LaYScMg [F-43m] by DFT-r2SCAN -> ε$_2$ at 0.5 eV excluding the intraband (Drude) term 56, ε$_2$ at 0.75 eV excluding the intraband (Drude) term 40, ε$_2$ at 1 eV excluding the intraband (Drude) term 30, ε$_2$ at 1.25 eV excluding the intraband (Drude) term 34, ε$_2$ at 1.5 eV excluding the intraband (Drude) term 25, ε$_2$ at 2 eV excluding the intraband (Drude) term 21
Ag$_3$AuBa$_4$ [Pmm2] by DFT-r2SCAN -> ε$_2$ at 3 eV excluding the intraband (Drude) term 4.5, ε$_2$ at 5 eV excluding the intraband (Drude) term 3.5
Cu$_3$Ir$_2$La$_3$ [Cmcm] by DFT-r2SCAN -> ε$_2$ at 3 eV excluding the intraband (Drude) term 14, ε$_2$ at 5 eV excluding the intraband (Drude) term 6.6
AuIn$_3$La$_3$Pt$_2$ [P$\bar{6}$2m] by DFT-r2SCAN -> ε$_2$ at 3 eV excluding the intraband (Drude) term 12, ε$_2$ at 5 eV excluding the intraband (Drude) term 6.8
Ag2SbSe2S [Cmc21] by r2SCAN+rVV10 -> ε$_2$ at 3 eV excluding the intraband (Drude) term 8.5, ε$_2$ at 5 eV excluding the intraband (Drude) term 7.2
Zr2TiRu3 [P4/mmm] by DFT-r2SCAN -> ε$_2$ at 3 eV excluding the intraband (Drude) term 28, ε$_2$ at 5 eV excluding the intraband (Drude) term 16
AuNiSn$_2$ [Pmmn] by DFT-r2SCAN -> ε$_2$ at 3 eV excluding the intraband (Drude) term 12, ε$_2$ at 5 eV excluding the intraband (Drude) term 6.0
ordered CaPd$_2$Sn$_{0.5}$Si$_{1.5}$ [P$\bar{4}$m2] by DFT-r2SCAN -> ε$_2$ at 3 eV excluding the intraband (Drude) term 4.1, ε$_2$ at 5 eV excluding the intraband (Drude) term 6.8
Mo$_3$Sb$_2$Ti$_3$ [R32] by DFT-r2SCAN -> ε$_2$ at 3 eV excluding the intraband (Drude) term 20, ε$_2$ at 5 eV excluding the intraband (Drude) term 8.4
La3Au4Ge4 [Immm] by DFT-r2SCAN -> ε$_2$ at 3 eV excluding the intraband (Drude) term 13, ε$_2$ at 5 eV excluding the intraband (Drude) term 8.9
Ti2MnFe [P4/mmm] by DFT-r2SCAN -> ε$_2$ at 3 eV excluding the intraband (Drude) term 25, ε$_2$ at 5 eV excluding the intraband (Drude) term 13
Sc4PS3 [I4/mmm] by DFT-r2SCAN -> ε$_2$ at 0.5 eV excluding the intraband (Drude) term 66, ε$_2$ at 0.75 eV excluding the intraband (Drude) term 14, ε$_2$ at 1 eV excluding the intraband (Drude) term 4.8, ε$_2$ at 1.25 eV excluding the intraband (Drude) term 2.5, ε$_2$ at 1.5 eV excluding the intraband (Drude) term 1.9, ε$_2$ at 2 eV excluding the intraband (Drude) term 1.7
shandite-type Pb$_2$Pd$_3$S$_2$ by DFT-r2SCAN -> ε$_2$ at 0.5 eV excluding the intraband (Drude) term 45, ε$_2$ at 0.75 eV excluding the intraband (Drude) term 35, ε$_2$ at 1 eV excluding the intraband (Drude) term 29, ε$_2$ at 1.25 eV excluding the intraband (Drude) term 24, ε$_2$ at 1.5 eV excluding the intraband (Drude) term 23, ε$_2$ at 2 eV excluding the intraband (Drude) term 15
AsSe$_2$SiY$_4$ [P2/m] by DFT-r2SCAN -> ε$_2$ at 0.5 eV excluding the intraband (Drude) term 1.2, ε$_2$ at 0.75 eV excluding the intraband (Drude) term 0.44, ε$_2$ at 1 eV excluding the intraband (Drude) term 0.97, ε$_2$ at 1.25 eV excluding the intraband (Drude) term 2.5, ε$_2$ at 1.5 eV excluding the intraband (Drude) term 5.5, ε$_2$ at 2 eV excluding the intraband (Drude) term 7.8
AgGa$_4$Zn$_7$ [P$\bar{3}$m1] by DFT-r2SCAN -> ε$_2$ at 3 eV excluding the intraband (Drude) term 10, ε$_2$ at 5 eV excluding the intraband (Drude) term 1.9
La$_4$SnTe$_3$ [I4/mmm] by r2SCAN+rVV10 -> ε$_2$ at 0.5 eV excluding the intraband (Drude) term 8.9, ε$_2$ at 0.75 eV excluding the intraband (Drude) term 4.1, ε$_2$ at 1 eV excluding the intraband (Drude) term 3.9, ε$_2$ at 1.25 eV excluding the intraband (Drude) term 5.6, ε$_2$ at 1.5 eV excluding the intraband (Drude) term 7.7, ε$_2$ at 2 eV excluding the intraband (Drude) term 8.3